Calculated properties

formula; space group; method; result
La12Co6Si; Im-3; r2SCAN + spin-orbit coupling; "MCA constant 0.056 MJ/m³; magnetocrystalline anisotropy (MCA) 0.030 meV per magnetic atom"
Li₃VO₄·6H₂O; R3, no. 146; r²SCAN; "H c-axis RMS displacement at 298 K 0.171 angstrom; √⟨u_⊥c²⟩ of H at 298 K 0.170 angstrom"
ZrIrP; Pnma, no. 62; r²SCAN; "zz component of the Ir electric-field-gradient tensor in its principal axis system 3.63 ×10²¹ V/m²; Ir quadrupolar asymmetry parameter ηQ 0.08"
ScZrFeIr; F-43m, no. 216; r²SCAN; Curie-Weiss temperature θCW 116 K